Calculated properties

At the r2SCAN meta-GGA level, Sc₃B (space group P6̄m2, no. 187) (remark: the magnetic order is undecided) shows a maximum local magnetic moment of 0.46 μB, a magnetization of 0.25 T, a magnitude of the spin polarisation P at the Fermi energy of 11 % and a FM stabilisation energy against the most favourable competing order of 0.0 meV per magnetic atom.
According to r2SCAN meta-GGA, Co₂BeGe (space group P6̄m2, no. 187) has a total magnetic moment per atom of 0.00 μB per atom.
At the r2SCAN+rVV10 level, KCu₂F₆ (space group Ima2, no. 46) shows a total magnetic moment per atom of 0.00 μB per atom.
At the r2SCAN+rVV10 level, Fr₅InTe₄ (space group C2, no. 5) shows a formation enthalpy of -1.09 eV atom⁻¹.
At the r2SCAN meta-GGA level, (NO₂)₂Zr₄(NO₃)(PO₄)₂(OH)F₁₀ (space group P1, no. 1) shows a modulus of rigidity (G) of 10 GPa and a modulus of elasticity of 26 GPa.
At the r2SCAN meta-GGA level, a K₄CdAsP(1 1 2) slab (space group I4mm, no. 107) shows a surface formation energy of 0.29 J/m2.
According to r2SCAN meta-GGA, aluminum monofluoride (space group P3, no. 143) has a calculated energy band gap of 0.00 eV.
At the HSE06 hybrid DFT level, Zn₇Be₇Se₁₀S₄ (space group Fdd2, no. 43) shows a calculated energy band gap of 3.62 eV.
At the r2SCAN meta-GGA level, Ag2CdSiSeS3 (space group Cm) shows a total magnetic moment per atom of 0.00 μB per atom.
According to r2SCAN+rVV10, NbAsS₅ (space group P1̄, no. 2) has a crystal density of 3.44 g/cm³, an energy relative to competing phases of 36 meV per atom and an atomisation energy per atom of 4.18 eV atom⁻¹.
At the r2SCAN meta-GGA level, MgZrWN4 (space group Pnma) (no spin) shows a crystal density of 6.33 g/cm³ and an atomisation energy per atom of 5.92 eV atom⁻¹.
According to r2SCAN meta-GGA, MnRhBe₂ (space group Fm3̄m, no. 225) has a total magnetic moment per atom of 0.83 μB per atom.
At the r2SCAN+rVV10 level, SrCaAg₂Bi₂ (space group P2₁/m, no. 11) shows a crystal density of 7.57 g/cm³, an energy relative to competing phases of 10 meV per atom, an atomisation energy per atom of 3.26 eV atom⁻¹ and a density of states at the Fermi level of 0.01 per eV per atom.
According to r2SCAN meta-GGA, InB (space group P1̄, no. 2) has a formation enthalpy of 0.04 eV atom⁻¹.
At the r2SCAN meta-GGA level, NaAgSiF₆ (space group P2₁2₁2₁, no. 19) shows a cell volume per atom of 13.5 Å³/atom.
According to HSE06 hybrid DFT, BaSr2Tc2O7 (space group I4/mmm) has a calculated minimum direct band gap of 3.07 eV.
According to r2SCAN meta-GGA, Gd₂NbO₅ (space group P2₁/c, no. 14) has a formation enthalpy of -3.36 eV atom⁻¹.
According to HSE06 hybrid DFT, Mn₅P₂Te₂ (space group P3̄m1, no. 164) has a calculated minimum direct band gap of 1.57 eV.
According to r2SCAN meta-GGA, La₃CuO₅ (space group P2₁/m, no. 11) has a formation enthalpy of -3.14 eV atom⁻¹.
At the r2SCAN meta-GGA level, a Rb₆Co₂O₇(1 0 2̄) slab (space group P2₁/c, no. 14) shows a surface formation energy of 0.30 J/m2.
According to r2SCAN meta-GGA, VCrAl (space group P-3m1) has a total magnetic moment per atom of 0.31 μB per atom.
At the r2SCAN meta-GGA level, Mn3CuPo4 (space group P4/nmm) shows a crystal density of 7.17 g/cm³, an energy relative to competing phases of 49 meV per atom, an atomisation energy per atom of 3.02 eV atom⁻¹ and a density of states at the Fermi level of 0.22 per eV per atom.
At the r2SCAN+U level, RuVO4 (space group Cc) (remark: the magnetic order is undecided) shows a maximum local magnetic moment of 0.53 μB, a magnetization of 0.00 T, a magnitude of the spin polarisation P at the Fermi energy of 0.00 % and a FM stabilisation energy against the most favourable competing order of -2.7 meV per magnetic atom.
According to r2SCAN meta-GGA, the (10-11) surface of IrTeO6 (space group R-3) has a WF of 5.79 eV.